DFT results

1. InGeCrF6 in P3, trigonal: TPSSh computed band gap 2.97 eV
2. Sr2TlTaO6 in Fm-3m, cubic: r2SCAN+D3(BJ)-ATM average electronic part of the relative permittivity 4.458, orientationally averaged refractive index in the long-wavelength limit 2.111, extraordinary minus ordinary refractive index 0.000
3. ordered TaAs1.25P0.75 in P1, triclinic: DFT-HSE06 (remark: doubtful: it includes the strain energy of another functional's geometry) TaAs2–TaP2 mixing energy (C2/m endmembers as reference) 13.08 meV/atom
4. Mg3Co4Si4 in I-43m, cubic: DFT-PBEsol formation energy per atom -0.43 eV atom⁻¹
5. Sb2SSe2 in C2/m: PET-OMat-S+D3(BJ) (machine-learned potential) volume per atom 25.6 Å3/atom
6. PbCd3Se4 in Cm, monoclinic: DFT (LDA) harmonic average of the effective mass of holes over crystal directions 0.551 m₀
7. ordered HfS1.5Se0.5 in Pm, monoclinic, ε_biax = -1.5% in the (100) plane: PET-MAD-S 1.6+D3(BJ) (machine-learned potential) volume per atom 22.6 Å3/atom
8. Pt3Pd2Cu in P-3m1, trigonal: EAM (force field) stiffness matrix element C44 52.93 GPa, νH 0.382, speed of sound (longitudinal, polycrystalline) 4.384 km/s, transverse elastic wave velocity in the polycrystal 1.917 km/s, ΘD (elastic) 266.5 K
9. ordered Sn0.5Si0.125Ge0.375 in Pmm2, orthorhombic, +4.5% [001]/[100] shear strain: DFT-r2SCAN D(E) averaged from about 0.2 eV below to about 0.2 eV above EF 0.077 states/eV per atom, ΔE vs. the undeformed cell 6.915 meV/atom, shear stress τ 1.744 GPa
10. ZrNbMoIr in F-43m, cubic: MACE-MPA-0 (machine-learned potential) Hill shear modulus 85.05 GPa, E_Hill 227.4 GPa, stiffness matrix element C11 382.0 GPa, stiffness matrix element C12 157.3 GPa, stiffness matrix element C44 70.50 GPa, νH 0.337
11. Tl3VO4 in Imm2, orthorhombic, -0.75% strain applied along the [100] axis: DFT-PBEsol lowest optical phonon frequency at Γ (imaginary shown as negative) 22.19 cm^-1, average electronic part of the relative permittivity 5.833, orientationally averaged refractive index in the long-wavelength limit 2.415
12. ZrSiO4 in P4/nbm, tetragonal: HISS+SOC computed band gap 6.02 eV [experiment: ZrSiO4 (phase not stated): band gap = 6.5 eV]
13. ordered Hf0.25Zr0.75Zn in Im-3m, cubic: DFT-r2SCAN D(E) averaged from about 0.2 eV below to about 0.2 eV above EF 0.235 states/eV per atom
14. CuC4N2H4Cl2 in C2/m, monoclinic: PBEsol+D3(BJ) maximum site-projected spin moment 0.524 μB
15. CdY2ScN in P4/mmm, tetragonal: r2SCAN+D3(BJ)-ATM formation energy per atom -1.07 eV atom⁻¹
16. SrZnW2O8 in I-4, tetragonal: DFT-HSE06 (remark: doubtful) harmonic average of the effective mass of holes over crystal directions 2.042 m₀
17. CH4 in I-43m: PET-OMat-S+D3(BJ) (machine-learned potential) (remark: without LO-TO splitting) maximum zone-center phonon frequency (no LO-TO splitting) 3084 cm^-1
18. Ti2RhPtGa2 in P-6m2, hexagonal: v2-sregTM D(E) averaged from about 0.2 eV below to about 0.2 eV above EF 0.612 states/eV per atom
19. TiNbCN in Pmm2, orthorhombic: MACE-MPA-0 (machine-learned potential) lowest optical phonon frequency at Γ (imaginary shown as negative) 129.9 cm^-1
20. InAl3PSb3 in R3m, rhombohedral: PET-MAD-S 1.6 (machine-learned potential) bulk elastic modulus 53 GPa
21. Al3Ru2 in P-3m1, trigonal: TM formation energy per atom -0.36 eV atom⁻¹
22. CaClI in P3m1: DFT (LDA) volume per atom 30.9 Å3/atom
23. Ba2CaAl in P4mm, tetragonal: vdW-DF-C09 D(E) averaged from about 0.2 eV below to about 0.2 eV above EF 1.125 states/eV per atom, mean Fermi velocity ⟨vF⟩ 2.960 10⁵ m/s
24. AgPdP in F-43m, cubic: vdW-DF-cx formation energy per atom -0.01 eV atom⁻¹